Calculated properties

gaseous InCl2(NEt2), name: dichloro(diethylamido)indium by G0W0@ωB97X-D3(BJ)//ωB97X-D3(BJ) → EB of occupied level 1 (numbered from the HOMO, degenerate levels grouped) 8.7 eV
hydroxyl-terminated monoclinic HfO2(-111) with 2.3 terminal and 2.3 bridged OH per nm², band of the Hf-O stretch of O bonded to Hf and Si (mixed with the antisymmetric Hf-O stretch of O bonded to three Hf and Si; one mode per cell) at the reacting site after the step O-H* + SiCl4 → O-SiCl3* + HCl, 1.3 nm² surface cell by r²SCAN+rVV10 (remark: such values missed their lab check in r2SCAN+rVV10; the product may have lower forms) → band position (harmonic approximation) 623 1/cm, harmonic frequency with H replaced by D 626 1/cm
4H-silicon carbide, Ge-on-Si substitution complexed with a B-on-Si substitution, 4H polytype, charge 0, spin 1/2, on the hexagonal site of Si and the hexagonal site of Si, about C1 symmetry, nucleus: Si with 4 C at 1.86 to 1.89 Å, 1.86 Å from the atom with the most spin, the lower in isotropic coupling's size of 2 such by HSE06 (remark: the isotropic part lacks core polarization) → ²⁹Si isotropic hf coupling (Axx + Ayy + Azz)/3 25.7 MHz, anisotropic part b of the silicon-29 hyperfine interaction (where A∥ = a + 2b) 0.59 MHz
La2Si2O7 (amorphous), one He atom, at one cell's bottleneck, in a ring of 3 La, 1 Si and 4 O atoms, centred 1.87 Å from the nearest atom of the undisturbed glass, closest contact He to O 2.09 Å by PBE0-D3(BJ) on r²SCAN+rVV10 geometries (remark: not checked against measurements; a learned potential made the glass) → activation energy of permeability (peak of the lowest-barrier path across the glass, gas-phase reference) 1.08 eV, ETS − E_min for diffusion (TS: highest point of the easiest path through the glass, min: lowest-energy site) 1.10 eV
α-cristobalite SiO2(101) with a surface NH2 density of 4.9 nm⁻², O atom (bonded to N and Si of the surface) of reacted atomic O (turned into H2NO (with NH2 from the slab, on Si)), surface coverage 0.61 nm⁻² by PBEsol ΔSCF on r²SCAN+rVV10 geometries (remark: not checked against measurements; one of several forms of this termination; the surface is metastable, as it has a lower form; other products may be lower) → oxygen 1s core-electron binding energy shift (ΔCEBE) from O bonded to 2 H in gaseous H2O -2.67 eV
nitrogen substituting for oxygen near the interface of amorphous SiO2 on amorphous InGaZnO4, model 2, in the amorphous InGaZnO4, 1.5 Å away from interface 1 by TASK (remark: one site in one model; includes a wider rearrangement of the stack; an unsure charge correction; the same calculation in HSE06 missed its lab check) → defect level (+5/+1) above EV of a-InGaZnO4 1.07 eV
oxygen vacancy near the interface between nitrided SiO2 and the polar faces of 4H-SiC, 0.6 Å into the amorphous SiO2 from interface 2, the C face, (000-1), of 4H-SiC against nitrided SiO2, total charge 0, reaction: Si-C + H2 → Si-H + H-C by RPBE + transition-state theory with a kT/h prefactor (remark: one path at one site in one model; may include a change elsewhere in the stack; the reactants have a lower arrangement; not checked against measurements) → log10 kf (kf in s⁻¹, ZPE-corrected) at 125 °C -12.3, log10 kf (kf in s⁻¹, ZPE-corrected) at 400 °C -1.8
cubic boron nitride (space group #216), struck B lattice atom, E_PKA = 61.6 eV, single run, coordination 4 N, 184-atom box, 0 K, recoil angle ≈3° to [-1-1-1] and 68° to a PKA-to-neighbor bond vector, impact parameter b = 0.2 Å for N 4.7 Å ahead by r²SCAN molecular dynamics → potential energy relative to the perfect crystal at 2.04 fs 4.17 eV, potential energy relative to the perfect crystal at 3.07 fs 7.52 eV, potential energy relative to the perfect crystal at 4.5 fs 12.62 eV, potential energy relative to the perfect crystal at 6.78 fs 18.21 eV, potential energy relative to the perfect crystal at 10.09 fs 17.17 eV, potential energy relative to the perfect crystal at 15 fs 37.04 eV
fluorinated monoclinic HfO2(-111), with 18.3 F per nm², reaction Hf* + 4 F* + 4 Hhfac(g) → Hf vacancy + Hf(hfac)4(g) + 4 HF(g) at a top Hf atom (originally bonded to 6 F; already out on the surface, 6.3 Å from its lattice site), in a rebuilt form of the surface, 1.31 nm² cell by RPBE//r²SCAN+rVV10 (remark: r2SCAN+rVV10 missed its lab check on which materials etch; the surface has many rebuilt forms, and lower ones may exist; the surface is metastable, as it has a lower form) → ΔE_rxn per atom removed (overall reaction) 2.21 eV
Si–C bond cleavage by aqueous F⁻ in the low-k organosilicate cluster model SiF3-CH3, 6 additional explicit H₂O, etchant at 1 mol L⁻¹, associative reaction path by LC-ωPBE-D3(BJ)/SMD//B3LYP-D4 (remark: this method missed its lab check) → G(reactant complex) − G(separated reactants) at 25 °C 17.5 kJ/mol, Gibbs energy change from the separated reactants to the first intermediate (adduct) at 25 °C -3.6 kJ/mol, Gibbs free energy of the second intermediate (adduct) relative to the separated reactants at 25 °C 11.8 kJ/mol, TS3 Gibbs energy relative to the separated reactants at 25 °C (Si-C breaks, H transfers) 118.4 kJ/mol, ΔG(separated reactants → product complex) at 25 °C -100.4 kJ/mol
a-InGaZnO (In:Ga:Zn = 3:1:1), Zn atom (bonded to 4 O; 3.49 Å from the defect) at interstitial H (charge -1; as H on metal; nearest metals Zn at 1.6 Å, In at 1.9 Å, In at 2.3 Å, Zn at 3.0 Å and Zn at 3.5 Å) by HSE06 on r²SCAN geometries (remark: such values missed their lab check; a learned potential made the glass; usually not the lowest form at this charge) → ⁶⁷Zn C_Q -16.6 MHz
alpha-quartz germania, N-on-O substitution complexed with an Al-on-Ge substitution, charge +1, spin 1/2, about C1 symmetry, nucleus: Ge with 4 O at 1.72 to 1.88 Å, 2.92 Å from the atom with the most spin by HSE06 → ⁷³Ge NQCC (eQV_zz/h) -58.4 MHz, EFG asymmetry parameter η 0.62, spin density integrated over the atom's Voronoi cell 0.002 electrons, local s-channel spin population (PAW-sphere projection) -0.002 electrons, local p-channel spin population (PAW-sphere projection) -0.003 electrons, d contribution to the site's PAW-sphere spin magnetisation 0.002 electrons